Calculated properties

lithium zinc phosphide [F-43m, no. 216], at 4 GPa / DFT-PBEsol / hole effective mass m$_h$* harmonically averaged over directions 0.226 mₑ
CsK3F4 [Pm-3m] / DFT-PBEsol (remark: doubtful) / hole effective mass m$_h$* harmonically averaged over directions 1.300 mₑ